Simulation summary

We ran PBEsol + Boltzmann transport on the bare, flat (210) face of bcc molybdenum (primitive surface cell) (remark: the same calculation in r2SCAN missed its lab check) and found that its diffusivity of surface scattering, 1 - p (0 if perfectly specular) is 0.759, its surface-scattering contribution to the resistivity–thickness product per surface, thick-film limit, averaged over current directions is 8.70 μΩ cm nm, its surface-scattering contribution to the resistivity–thickness product per surface, thick-film limit, current along [001] is 8.20 μΩ cm nm, its surface-scattering contribution to the resistivity–thickness product per surface, thick-film limit, current along [1-20] is 9.20 μΩ cm nm, its surface diffuseness 1 − p of the unrelaxed structure (0 = fully specular) is 0.703 and its (ρ − ρ_bulk)·d per surface of a thick film in the fully diffuse limit is 11.46 μΩ cm nm.

When pristine (110) surface of CsCl-type NiAl (primitive surface cell) is calculated with PBEsol + Boltzmann transport (remark: the same calculation in r2SCAN missed its lab check on pure metals), the diffusivity of surface scattering, 1 - p (0 if perfectly specular) is 0.193, the surface-scattering contribution to the resistivity–thickness product per surface, thick-film limit, averaged over current directions is 2.66 μΩ cm nm, the surface-scattering contribution to the resistivity–thickness product per surface, thick-film limit, current along [001] is 2.59 μΩ cm nm, the surface-scattering contribution to the resistivity–thickness product per surface, thick-film limit, current along [1-10] is 2.74 μΩ cm nm, the surface diffuseness 1 − p of the unrelaxed structure (0 = fully specular) is 0.175 and the (ρ − ρ_bulk)·d per surface of a thick film in the fully diffuse limit is 13.77 μΩ cm nm.

We ran PBEsol + SOC + Boltzmann transport on W(110) (bcc) + 7.9 at./nm² C (random deposition + anneal) (mean of 2 samples, 114 Å² surface cell) (remark: the same calculation in r2SCAN missed its lab check) and found that its diffusivity of surface scattering, 1 - p (0 if perfectly specular) is 0.731, its surface-scattering contribution to the resistivity–thickness product per surface, thick-film limit, averaged over current directions is 11.53 μΩ cm nm, its surface-scattering contribution to the resistivity–thickness product per surface, thick-film limit, current along [001] is 13.41 μΩ cm nm and its surface-scattering contribution to the resistivity–thickness product per surface, thick-film limit, current along [1-10] is 9.65 μΩ cm nm.

We ran r2SCAN + Boltzmann transport on hcp Ru(11-20) with a flat, clean surface (80 Å² surface cell) (remark: this method missed its lab check) and found that its diffusivity of surface scattering, 1 - p (0 if perfectly specular) is 0.628, its surface-scattering contribution to the resistivity–thickness product per surface, thick-film limit, averaged over current directions is 4.84 μΩ cm nm, its surface-scattering contribution to the resistivity–thickness product per surface, thick-film limit, current along [0001] is 2.55 μΩ cm nm, its surface-scattering contribution to the resistivity–thickness product per surface, thick-film limit, current along [1-100] is 7.12 μΩ cm nm, its surface diffuseness 1 − p of the unrelaxed structure (0 = fully specular) is 0.643 and its (ρ − ρ_bulk)·d per surface of a thick film in the fully diffuse limit is 7.70 μΩ cm nm.

When the (100) face of face-centered cubic iridium with 0.25 monolayer of iridium adsorbed at random lattice positions (mean of 2 samples, 118 Å² surface cell) is calculated with PBEsol + SOC + Boltzmann transport (remark: the same calculation in r2SCAN missed its lab check), the diffusivity of surface scattering, 1 - p (0 if perfectly specular) is 0.729 and the resistivity increase due to surface scattering times film thickness, per surface, for thick films is 5.60 μΩ cm nm.